Simulation summary

Compound & Symmetry & Case & Functional & Remark & Result \\
\hline
Mo3 S7 Se1 V1 & #8 & - & GFN1-xTB (tight binding) & doubtful: it relaxed to a cell whose proportions differ from the given one's by over 8% & density of electronic states g(E) within roughly 0.4 eV on either side of the Fermi level 0.434 states/eV per atom \\
Au1 Co1 Mn2(110) slab & #123 & 4.2 Å film & PBE & not the ground state & E_vac − EF 4.51 eV \\
N1 Ta1 V1(100) slab & #129 & 7.6 Å film & PBEsol & - & γ_surf 3.31 J/m2 \\
ScAlN2 & R-3m & (10-10) surface, 4.4 Å film & PBE & - & valence band maximum below the vacuum level 3.45 eV \\
As4 Ga1 In5 Sb2 & #6 & - & PBE & - & average volume per atom 30.8 Å^3/atom \\
Al1 Cu1(11-20) slab & #166 & 8.3 Å film & LDA & doubtful: it includes the strain energy of another functional's geometry & γ_surf 1.60 J/m2 \\
Mo1 S5 Te1 W2 & #8 & two-dimensional (2D) nanosheet, 1 layer & PBE & doubtful & valence band maximum below the vacuum level 5.74 eV \\
C3 Nb1 Ta1 Ti1 & #107 & - & PBEsol & - & elastic tensor component C33 686.6 GPa; elastic tensor component C44 184.2 GPa \\